{"compound": "NH2/NH-terminated β-Si3N4(0001) (6.0 NH2/nm², 6.0 NH/nm²)", "system": "etch step (*N)2(*NH)GeF + HCl(g) → (*N)2GeClF···*NH2 (HCl adding across the Ge-N back bond (to *NH); Ge in place of the reacting Si atom), 1.50 nm² cell", "method": "rev-vdW-DF2//r²SCAN+rVV10", "remark": "not checked against measurements; a proton is already shared or passed in the adsorbed state", "E_ads = E(surface + reactant) − E(surface) − E(reactant) [eV]": -1.00}
{"compound": "Ge(100)-(2×1) surface with one OH and one H per dimer (all OH on the same side of the dimer row)", "system": "etch step (*Ge)2(*GeH)Ge(OH) + HCl(g) → (*Ge)2(*GeH)GeCl + H2O(g) (HCl replacing OH), at the Ge that starts bonded to O at 1.80, Ge at 2.44, Ge at 2.45 and Ge at 2.52 Å, whose 1.80 Å bond breaks, 1.28 nm² cell", "method": "RPBE//r²SCAN+rVV10", "remark": "not checked against measurements; a proton is already shared or passed in the adsorbed state", "E_ads = E(surface + reactant) − E(surface) − E(reactant) [eV]": -0.14}
{"compound": "(101) surface of α-cristobalite SiO2 with 4.9 Q³ silanols per nm²", "system": "reaction O-Al(iBu)2* + H2O → O-Al(iBu)(OH)* + isobutane (co-reactant's ligand exchange; following O-H* + Al(iBu)3 → O-Al(iBu)2* + isobutane; the grafted Al is bonded to one O and one OH of the surface), 1.63 nm² cell", "method": "HSE06-D3(BJ)//r²SCAN+rVV10", "remark": "not checked against measurements; includes a rearrangement of the surface", "E(pre-reaction complex) − E(surface) − E(gas-phase reactant) [eV]": -0.93}
{"compound": "diamond(100)-(2×1), with one H on each dimer atom", "system": "etch step (*C)2(*CH)CH + HCl(g) → (*C)2(*CH)CCl + H2(g) (HCl replacing H), 1.01 nm² cell", "method": "r²SCAN+rVV10", "remark": "not checked against measurements", "E_ads = E(surface + reactant) − E(surface) − E(reactant) [eV]": -0.15, "ΔE (separated reactants → separated products) [eV]": 0.57, "reaction energy from separated reactants to adsorbed products [eV]": 0.53, "E_des of the gaseous product [eV]": 0.05}